Q: What does HSE06 give for AgCuRu2Mg4 (P4/mmm, no. 123) (1/1 SL)?
A: The formation energy from the elements is -0.07 eV per atom.

Task: estimate the RPA@r2SCAN result for MgSrO4 (C2, no. 5).
Answer: formation energy from the elements -1.90 eV per atom

Q: What does SevenNet-0 (machine-learned potential) give for AlMoVNb (Ama2, no. 40)?
A: The formation energy from the elements is -0.22 eV per atom.

Q: What does PBEsol+D3(BJ) give for Rb2AgAuC4 (Pmmm) (1 + 1 superlattice) (remark: doubtful: it includes the strain energy of another functional's geometry)?
A: The formation energy from the elements is 0.49 eV per atom.

Task: estimate the PET-MAD-S 1.6 (machine-learned potential) result for Al2PtIr (Fm-3m, no. 225) (1/1 SL).
Answer: formation energy from the elements -0.98 eV per atom

Q: What does r2SCAN give for ZnAuPtNi (P4/mmm, no. 123) (1/1 SL)?
A: The formation energy from the elements is -0.24 eV per atom.

Q: What does LDA give for RhNa2SbSe4 (P2/m, no. 10) (1/1 SL) (remark: doubtful: it includes the strain energy of another functional's geometry)?
A: The formation energy from the elements is -0.58 eV per atom.

Q: What does r2SCAN give for a sheet of Mn2SSe2 (remark: doubtful: it includes the strain energy of another functional's geometry)?
A: The formation energy from the elements is -0.79 eV per atom.